Simulation summary

a single indium solute atom on a substitutional site 1.2 Å below the (110) surface of copper was studied in rev-vdW-DF2, where its height h of In above the top atoms of the bare surface equals -0.47 Å, its distance of In from the ideal lattice position equals 0.69 Å, its In–Cu nearest-neighbour distance equals 2.60 Å, its net Bader charge of In equals 0.35 e and its largest shift in a host atom's position equals 0.41 Å.

In in place of one Rh atom 0.8 Å below the Si-terminated MnP-type RhSi(011) surface (axes b < a < c, In relaxes off the site) was studied in rev-vdW-DF2, where its height h of In above the top atoms of the bare surface equals 1.06 Å, its distance of In from the ideal lattice position equals 1.92 Å, its In–Rh nearest-neighbour distance equals 2.80 Å, its In–Si nearest-neighbour distance equals 2.87 Å, its net Bader charge of In equals 0.40 e and its largest shift in a host atom's position equals 0.25 Å.

a single indium solute atom on a substitutional site 3.1 Å below the (100) surface of tungsten was studied in rev-vdW-DF2, where its height h of In above the top atoms of the bare surface equals -3.07 Å, its distance of In from the ideal lattice position equals 0.01 Å, its In–W nearest-neighbour distance equals 2.78 Å, its net Bader charge of In equals 0.12 e and its largest shift in a host atom's position equals 0.09 Å.

In in place of one Pd atom in the top plane of the Pd(111) surface was studied in rev-vdW-DF2, where its height h of In above the top atoms of the bare surface equals 0.15 Å, its distance of In from the ideal lattice position equals 0.16 Å, its In–Pd nearest-neighbour distance equals 2.77 Å, its net Bader charge of In equals 0.70 e and its largest shift in a host atom's position equals 0.03 Å.